| Crystal | Space group | Theory | Remark | Conduction-band effective mass [m_0] |
|---|---|---|---|---|
| Sr2CaSnTeSe3 | Pm | r2SCAN meta-GGA | doubtful | 0.32 |
| ordered BeSe₀.₅Te₀.₅ | I-42d, no. 122 | DFT (PBEsol) | doubtful | 0.33 |
| AuLaSO₂ | P2₁, no. 4 | r2SCAN meta-GGA | doubtful | 0.99 |
| AuLuOS | Cmme, no. 67 | TASK | - | 1.68 |
| SnIn₂MgN₄ | I-42m, no. 121 | DFT (PBEsol) | - | 0.05 |
| B₃NP₂ | Imm2, no. 44 | mBJ | - | 0.39 |
| MgCd2HgSSe3 | Pm | DFT-LDA | - | 0.07 |
| Li4TeS3 | P1 | DFT (PBEsol) | - | 0.27 |